Calculations on tetragonal Ti2Ge (I4/mcm) with r²SCAN yield a phonon-limited resistivity at room temperature along the most conductive direction (r2SCAN) of 17.25 μΩ cm, a ρ_max/ρ_min over crystal directions in r2SCAN of 2.31, a phonon-limited resistivity at 77 K from the Ziman formula (r2SCAN) of 3.16 μΩ cm, a phonon-limited temperature coefficient of resistivity α (r2SCAN, 300 K) of 0.382 % per K, an electron transport lifetime τ_tr at room temperature (Drude model, r2SCAN) of 15.2 fs and a plasma energy ħω_p (r2SCAN) of 3.41 eV. With r²SCAN, we obtain for tetragonal NdIr2P2 (P4/nmm) a phonon-limited resistivity at room temperature along the most conductive direction (r2SCAN) of 27.62 μΩ cm.